First-principles data

monoclinic hafnium(IV) oxide, W-on-Hf substitution next to a S-on-O substitution (WHf–SO), charge -1, spin 3/2, on the O site with 3 Hf at a mean 2.08 Å, about C1 symmetry, nucleus: O with 2 Hf at 1.99 to 2.11 Å and 1 W at 2.02 Å, 2.02 Å from the atom with the most spin
functional: HSE06
isotropic ¹⁷O hyperfine coupling a: 0.31 MHz
axial ¹⁷O hyperfine coupling b (A∥ = a + 2b): 2.07 MHz
quadrupole coupling eQVzz/h of ¹⁷O: -1.52 MHz
field-gradient asymmetry η: 0.53
net spin on the atom (in its Voronoi cell): 0.119 electrons
net p spin on the atom (in its PAW sphere): 0.026 electrons

θ-aluminum(III) oxide [C2/m], Al vacancy next to a Hf-on-Al substitution (VAl–HfAl), charge -1, spin 1/2, on the Al site with 4 O at a mean 1.77 Å and the Al site with 6 O at a mean 1.93 Å, about Cs symmetry, nucleus: O with 2 Al at 1.89 to 1.90 Å, with the most spin
functional: DD-PBE0 on HSE06 geometries
isotropic ¹⁷O hyperfine coupling a: -53.6 MHz
axial ¹⁷O hyperfine coupling b (A∥ = a + 2b): -135 MHz
quadrupole coupling eQVzz/h of ¹⁷O: -15.8 MHz
net spin on the atom (in its Voronoi cell): 0.920 electrons